Within r2SCAN+rVV10 with HSE06 band edges, Pm-3m TmTl(100) on P-42m AgIn5Se8(001), fit 2 (remark: this method failed a lab check: a barrier's change between two metals on one substrate; 4f levels left out) is found to have an Ec − EF at the interface of 0.328 eV and an EF − Ev at the interface of 0.853 eV.
Within r2SCAN with hybrid band edges, the a-Al₀.₇Si₀.₃ON₀.₄₃–gallium nitride interface (remark: a learned potential made the glass; this method failed a lab check: barrier for electrons) is found to have a conduction band discontinuity (insulator minus the semiconductor) of 2.78 eV.
Within r2SCAN+rVV10 with HSE06 band edges, orthorhombic strontium hafnate (001) covered by fcc gold (110), coincidence cell 2 (remark: this method failed a lab check: a barrier's change between two metals on one substrate) is found to have an Ec − EF at the interface of 2.89 eV and an EF − Ev at the interface of 2.85 eV.
the orthorhombic perovskite-structured yttrium orthoaluminate (010)–bismuth (0001) interface was studied in r2SCAN+rVV10 with HSE06 band edges, where its Ec − EF at the interface equals 3.84 eV.
Within r2SCAN+rVV10 with HSE06 band edges, Fm-3m Al(100) on I4/mmm Ca4P2O(001) (remark: this method failed a lab check: a barrier's change between two metals on one substrate) is found to have an Ec − EF at the interface of 0.444 eV and an EF − Ev at the interface of 1.59 eV.
Within r2SCAN with HSE06 band edges, PtGa2 on InGaP2(001) (remark: this method failed a lab check: a barrier's change between two contacts on one III–V crystal; this method failed a lab check: a barrier's change between two nitrides or other such compounds on Si or Ge) is found to have an Ec − EF at the interface of 1.04 eV and an EF − Ev at the interface of 0.690 eV.
Sb on Ga2AsP(001) was studied in r2SCAN with HSE06 band edges (remark: this method failed a lab check: a barrier's change between two contacts on one III–V crystal; this method failed a lab check: a barrier's change between two nitrides or other such compounds on Si or Ge), where its Ec − EF at the interface equals 1.21 eV and its EF − Ev at the interface equals 0.593 eV.
Within r2SCAN+rVV10 with HSE06 band edges, monoclinic hafnium oxide (101̄) covered by hexagonal zirconium (101̄0) (remark: this method failed a lab check: a barrier's change between two metals on one substrate) is found to have an Ec − EF at the interface of 0.999 eV and an EF − Ev at the interface of 4.67 eV.
I4/mmm MoSi2(001) on C2/m In2Si2O7(010) was studied in r2SCAN+rVV10 with HSE06 band edges (remark: this method failed a lab check: a barrier's change between two metals on one substrate), where its Ec − EF at the interface equals 0.422 eV and its EF − Ev at the interface equals 4.36 eV.
Within r2SCAN+rVV10 with HSE06 band edges, hexagonal tungsten disulfide (0001) covered by hcp lutetium (0001) (remark: this method failed a lab check: a barrier's change between two metals on one substrate) is found to have an Ec − EF at the interface of 0.548 eV and an EF − Ev at the interface of 0.956 eV.
Within r2SCAN+rVV10 with HSE06 band edges, 1L phosphorene on a scandium (101̄0) electrode (remark: the sheet didn't stay whole; this method failed a lab check: a barrier's change between two contacts, against spectra) is found to have an Ec − EF at the interface of 1.05 eV and an EF − Ev at the interface of 0.464 eV.
Within r2SCAN+rVV10 with HSE06 band edges, tetragonal zirconia (001) covered by tetragonal diiron boride (001) (remark: this method failed a lab check: a barrier's change between two metals on one substrate) is found to have an Ec − EF at the interface of 1.36 eV and an EF − Ev at the interface of 4.34 eV.
delafossite cuprous chromite (11̄02) covered by cubic iron (110), coincidence cell 2 was studied in r2SCAN+rVV10 with HSE06 band edges (remark: this method failed a lab check: a barrier's change between two metals on one substrate), where its Ec − EF at the interface equals 1.49 eV and its EF − Ev at the interface equals 1.77 eV.
Within r2SCAN+rVV10 with HSE06 band edges, hexagonal boron nitride (0001) covered by tetragonal iron platinum (100) (remark: this method failed a lab check: a barrier's change between two metals on one substrate) is found to have an Ec − EF at the interface of 2.18 eV and an EF − Ev at the interface of 3.34 eV.
Within r2SCAN+rVV10 with HSE06 band edges, P63/mcm Zr5Ge3(0001) on R-3m KSmS2(0001) (remark: this method failed a lab check: a barrier's change between two metals on one substrate; 4f levels left out) is found to have an Ec − EF at the interface of 1.16 eV and an EF − Ev at the interface of 1.93 eV.
Within r2SCAN+rVV10 with HSE06 band edges, spinel zinc rhodium oxide (111) covered by Td-WTe₂ (001) (remark: this method failed a lab check: a barrier's change between two metals on one substrate) is found to have an Ec − EF at the interface of 1.75 eV and an EF − Ev at the interface of 1.18 eV.
Fm-3m Rh(111) on P-3m1 CaCd2Sb2(0001) was studied in r2SCAN+rVV10 with HSE06 band edges (remark: this method failed a lab check: a barrier's change between two metals on one substrate), where its Ec − EF at the interface equals 0.139 eV and its EF − Ev at the interface equals 0.440 eV.
Within r2SCAN+rVV10 with HSE06 band edges, tetragonal tellurium dioxide (101) covered by cubic vanadium nitride (100) (remark: this method failed a lab check: a barrier's change between two metals on one substrate) is found to have an Ec − EF at the interface of 1.21 eV and an EF − Ev at the interface of 2.92 eV.
tetragonal copper indium sulfide (101) covered by MAX-phase Zr₂InN (101̄0) was studied in r2SCAN+rVV10 with HSE06 band edges (remark: this method failed a lab check: a barrier's change between two metals on one substrate), where its Ec − EF at the interface equals 0.417 eV and its EF − Ev at the interface equals 0.771 eV.
I41/amd Sn(100) on C2/c Ta2O5(111), fit 3 was studied in r2SCAN+rVV10 with HSE06 band edges (remark: this method failed a lab check: a barrier's change between two metals on one substrate), where its Ec − EF at the interface equals 0.919 eV and its EF − Ev at the interface equals 3.77 eV.
I4/mmm WSi2(110) on F-43m ZnSe(110) was studied in r2SCAN+rVV10 with HSE06 band edges (remark: this method failed a lab check: a barrier's change between two metals on one substrate), where its Ec − EF at the interface equals 0.959 eV and its EF − Ev at the interface equals 1.38 eV.
Within r2SCAN+rVV10 with HSE06 band edges, Re(0001) on Ta2O5(110) (B-type pentoxide structure) is found to have an Ec − EF at the interface of 1.64 eV.
Within r2SCAN+rVV10 with HSE06 band edges, tetragonal magnesium fluoride (101) covered by orthorhombic Cu₃Sn (100) (remark: this method failed a lab check: a barrier's change between two metals on one substrate) is found to have an Ec − EF at the interface of 3.21 eV and an EF − Ev at the interface of 6.42 eV.
Cmcm ZrSi(111) on C2/c CaAl4O7(110) was studied in r2SCAN+rVV10 with HSE06 band edges (remark: this method failed a lab check: a barrier's change between two metals on one substrate), where its Ec − EF at the interface equals 1.77 eV and its EF − Ev at the interface equals 4.11 eV.